Calculated properties

- IrCeSi3 (space group I4mm, No. 107): r2SCAN meta-GGA reflectance at 450 nm 48 %, reflectance at 550 nm 52 %, reflectance at 633 nm 56 %, reflectance at 650 nm 55 %
- ZnCuPtBa (space group R3m, No. 160): r2SCAN meta-GGA reflectance at 450 nm 50 %, reflectance at 550 nm 49 %, reflectance at 633 nm 52 %, reflectance at 650 nm 53 %
- PtAuSn2 (space group P-3m1): r2SCAN meta-GGA reflectance at 450 nm 65 %, reflectance at 550 nm 71 %, reflectance at 633 nm 68 %, reflectance at 650 nm 67 %
- mitrofanovite Pt3Te4: r2SCAN+rVV10 reflectance at 450 nm 63 %, reflectance at 550 nm 67 %, reflectance at 633 nm 64 %, reflectance at 650 nm 64 %
- SnSc4SbN2 (space group P-6m2, No. 187): r2SCAN meta-GGA reflectance at 450 nm 48 %, reflectance at 550 nm 53 %, reflectance at 633 nm 55 %, reflectance at 650 nm 56 %
- Ga2ZnNi4Y (space group R-3m, No. 166): r2SCAN meta-GGA reflectance at 450 nm 52 %, reflectance at 550 nm 58 %, reflectance at 633 nm 61 %, reflectance at 650 nm 62 %
- Hf6C (space group P-31m, No. 162): r2SCAN meta-GGA reflectance at 450 nm 53 %, reflectance at 550 nm 53 %, reflectance at 633 nm 50 %, reflectance at 650 nm 50 %
- AlRh2Y2 (space group Immm, No. 71): r2SCAN meta-GGA reflectance at 450 nm 45 %, reflectance at 550 nm 45 %, reflectance at 633 nm 52 %, reflectance at 650 nm 52 %
- BaNiZn2 (space group Cmcm): r2SCAN meta-GGA reflectance at 450 nm 50 %, reflectance at 550 nm 56 %, reflectance at 633 nm 59 %, reflectance at 650 nm 60 %
- RuCoLaGe2 (space group I-4m2, No. 119): r2SCAN meta-GGA reflectance at 450 nm 42 %, reflectance at 550 nm 47 %, reflectance at 633 nm 45 %, reflectance at 650 nm 46 %
- AuRhZr2 (space group Amm2, No. 38): r2SCAN meta-GGA reflectance at 450 nm 49 %, reflectance at 550 nm 50 %, reflectance at 633 nm 54 %, reflectance at 650 nm 54 %
- AlFe4Y (space group F-43m, No. 216): r2SCAN meta-GGA reflectance at 450 nm 51 %, reflectance at 550 nm 56 %, reflectance at 633 nm 54 %, reflectance at 650 nm 53 %
- SrMg2Pd2Sn2 (space group R-3m): r2SCAN meta-GGA reflectance at 450 nm 25 %, reflectance at 550 nm 42 %, reflectance at 633 nm 62 %, reflectance at 650 nm 65 %
- AlGa2Ag (space group P3m1, No. 156): r2SCAN meta-GGA reflectance at 450 nm 82 %, reflectance at 550 nm 86 %, reflectance at 633 nm 87 %, reflectance at 650 nm 86 %
- FeCrVTi (space group P4mm, No. 99): r2SCAN meta-GGA reflectance at 450 nm 54 %, reflectance at 550 nm 52 %, reflectance at 633 nm 52 %, reflectance at 650 nm 53 %
- SnNi9Ge2 (space group P4/mmm, No. 123): r2SCAN meta-GGA reflectance at 450 nm 57 %, reflectance at 550 nm 67 %, reflectance at 633 nm 71 %, reflectance at 650 nm 72 %
- Pd9Ti2Sc (space group P4/mmm, No. 123): r2SCAN meta-GGA reflectance at 450 nm 60 %, reflectance at 550 nm 63 %, reflectance at 633 nm 66 %, reflectance at 650 nm 66 %
- CuIrRh6 (space group C2/m, No. 12): r2SCAN meta-GGA reflectance at 450 nm 76 %, reflectance at 550 nm 80 %, reflectance at 633 nm 82 %, reflectance at 650 nm 82 %
- ZnPt2V (space group P4/mmm, No. 123): r2SCAN meta-GGA reflectance at 450 nm 58 %, reflectance at 550 nm 58 %, reflectance at 633 nm 57 %, reflectance at 650 nm 57 %
- Rh5Sc2Te (space group Pbam, No. 55): r2SCAN meta-GGA reflectance at 450 nm 54 %, reflectance at 550 nm 59 %, reflectance at 633 nm 58 %, reflectance at 650 nm 58 %
- In2Pt3NiY2 (space group P3m1, No. 156): r2SCAN meta-GGA reflectance at 450 nm 43 %, reflectance at 550 nm 50 %, reflectance at 633 nm 60 %, reflectance at 650 nm 61 %
- Ga9Ni2Y3 (space group Immm, No. 71): r2SCAN meta-GGA reflectance at 450 nm 53 %, reflectance at 550 nm 55 %, reflectance at 633 nm 55 %, reflectance at 650 nm 55 %
- Zn4Au2Ni3 (space group C2/m, No. 12): r2SCAN meta-GGA reflectance at 450 nm 47 %, reflectance at 550 nm 52 %, reflectance at 633 nm 59 %, reflectance at 650 nm 60 %
- NiMn3 (space group Fm-3m, No. 225): r2SCAN meta-GGA reflectance at 450 nm 50 %, reflectance at 550 nm 47 %, reflectance at 633 nm 40 %, reflectance at 650 nm 39 %